Compound  Symmetry  Case  lab value  Method  Remark  Surface energy [J m⁻²]
SiO2  C2/m, monoclinic  (100) surface  SiO2 (phase not stated): mean surface energy = 0.287 J/m² (surface free energy in vacuo)  r²SCAN  may be polar  1.3
TaCuAl  Amm2, orthorhombic  (100) surface  -  r²SCAN  -  2.3
CdAs2  I4122, tetragonal  (110) surface  -  r2SCAN+rVV10  -  0.7
Ti5In4Ga  P4/mmm, tetragonal  (111) surface  -  r²SCAN  -  1.3
Ba(N3)Cl  P21/m, monoclinic  (011) surface  -  r²SCAN  -  0.3
HfVMo  Imma, orthorhombic  (103) surface  -  r²SCAN  -  2.6
Mn3Al2B2  Cmmm, orthorhombic  (061) surface  -  r²SCAN  -  1.7
V5Pt  C2/m, monoclinic  (001) surface  -  r²SCAN  -  2.9
Cu4Mo5O17  P-1, triclinic  (100) surface  -  r²SCAN  -  0.4
V3N2  Pmn21, orthorhombic  (101) surface  -  r²SCAN  -  2.5
SrIn2I8  C2/m, monoclinic  (110) surface  -  r2SCAN+rVV10  -  0.1
FeCo4  I4/m, tetragonal  (100) surface  -  r²SCAN  -  2.8
FeAl6  Cmcm, orthorhombic  (110) surface, spin polarisation off  -  r²SCAN  -  1.3
GeI3  Pnma, orthorhombic  (210) surface  -  r2SCAN+rVV10  -  0.1
K2BaMnV2O8  P-3m1, trigonal  (11-20) surface  -  r²SCAN  -  0.6
AgCd2InS4  Cm  (11-2) surface  -  r2SCAN+rVV10  -  0.6